We ran MS2 on orthorhombic TiVSi$_4$ (Amm2) and found that its calculated band gap is 0.00 eV.

When β-HGaO2 (Pmn21) is calculated with r²SCAN, the lowest optical phonon at the zone centre (negative if imaginary) is 158.0 cm⁻¹, the mean electronic relative permittivity is 3.644 and the long-wavelength refractive index (mean over directions) is 1.909. Experiment gives HGaO2 (Pnma) a refractive index of 1.827 (at 589 nm).

We ran GGA-PBE on Fe3Ni5Zn2 (P4/mmm) (+0.75% biaxial strain in the (001) plane) and found that its lattice constant a is 2.599 Å, its lattice constant c is 17.31 Å, its density is 8.401 g/cm³, its mean distance to the nearest neighbour is 2.512 Å, its shortest distance from Fe to its first shell of neighbours is 2.496 Å and its longest distance from Fe to its first shell of neighbours is 2.599 Å.

When monoclinic ordered Hf$_{0.5}$Zr$_{0.5}$S$_2$ (P2/m) (under biaxial strain of -1% in the (100) plane) is calculated with PBE0@PBE, the calculated smallest direct gap is 2.472 eV.

We ran GGA-PBEsol on hexagonal TiMoGe (P-62m) and found that its density is 7.786 g/cm³, its mean distance to the nearest neighbour is 2.577 Å, its lattice constant a is 6.988 Å, its lattice constant c is 3.275 Å and its mean distance from the Mo site to its 12 nearest neighbours is 2.838 Å.

When tetragonal Mn$_3$S$_2$Se (I-4m2) (FM spin arrangement) is calculated with revPBE, the volume is 24.5 Å³/atom.

We ran rSCAN on trigonal TiWSe$_2$ (P-3m1) and found that its density of states within about 0.2 eV of the Fermi level is 0.708 states/eV per atom and its mean Fermi velocity is 3.958 10⁵ m/s.

We ran PET-MAD-S 1.6 (machine-learned potential) on orthorhombic CoNi$_3$Si$_8$ (Cmmm) (+4.5% strain applied along the [010] axis) and found that its energy relative to the unstrained cell is 12.76 meV/atom and its uniaxial stress, positive in tension is 6.681 GPa.